First-principles data

Formula, Symmetry, Case, Functional, Remark, Theoretical electronic band gap [eV], experiment
rhombohedral Cu₂SnCl₆, "R3, #146", -3% biaxial strain in the (0001) plane, RS-DDH, -, 2.63, -
CuPt-ordered In₀.₅Al₀.₅P, -, +1% uniaxial strain along [0001], vdW-DF3-opt1, -, 1.26, "In0.5Al0.5P (alloy, F-43m): smallest direct gap = 2.61 eV (film, 6e+17 carriers per cm³, p-type cladding layer in laser structure, photoreflectance)"
trigonal Sc₃Sb₂S, "P3̄m1, #164", -, OFR2, -, 0.00, -
RbLiBr2, Immm, at 6 GPa, DD-RSH-CAM, -, 7.35, -
tetragonal Ga₂Se₃, "I4₁md, #109", +2.4% biaxial strain in the (001) plane, GW (G0W0@r2SCAN), -, 3.15, unstrained Ga2Se3 (phase not stated): band gap = 1.9 eV
orthorhombic SiC, "I2₁2₁2₁, #24", at 10 GPa, HSE06, "doubtful: the k-points may have missed a band edge, or a crossing of bands", 0.17, "SiC (4H, P63mc) at ambient pressure: band gap = 3.26 eV (below 5 K)"
FrKAg2Te2, P-3m1, -, r2SCANh, -, 1.38, -
tetragonal La₂InGe, "P4/mmm, #123", -, HSE06, -, 0.00, -
tetragonal RbInS₂, "I4̄m2, #119", -, DSH, -, 3.43, -
tetragonal RuNiAgAl₂, "I4mm, #107", +2.25% biaxial strain in the (001) plane, PBEsol, -, 0.00, -
trigonal CsYCdCl₆, "P312, #149", -, r²SCAN, -, 4.84, -
cubic PbF₃, "Fm3̄m, #225", -, DD-RSH-CAM, -, 5.27, -
triclinic CaGe₂O₅, -, -, vdW-DF3-opt2, -, 2.71, -
orthorhombic InTaO₄, "Cmmm, #65", +1.5% shear strain between [010] and [100], BLYP, -, 2.17, -
rhombohedral B₂PSb, "R3m, #160", at 12 GPa, HSE06, -, 0.79, -
Na3In2GaO6, P-31m, -, HSE06, -, 3.80, -